Computed values

amorphous-phase InGaZnO$_{4}$, O vacancy with one H 2.7 Å away (charge 0; as H on metal; the missing O was bonded to 1 In, 1 Ga and 1 Zn; the metals nearest to the vacant site are In at 2.0 Å, Zn at 2.1 Å, Zn at 2.3 Å, Zn at 3.1 Å and In at 3.2 Å) | HSE06 on r2SCAN geometries (remark: not checked against measurements; a learned potential made the glass; the structure isn't a minimum in HSE06; it may ionize in a larger cell; this form is never the stable one in HSE06) | standard deviation of the full EPR spectrum due to In, Ga and H hyperfine splittings: 544.1 mT | rms EPR linewidth ΔB$_{rms}$ (whole pattern, In, Ga and H hyperfine structure, top-contributing nucleus left out): 34.0 mT | fractional spin participation ratio in a supercell of approximately 170 atoms: 0.035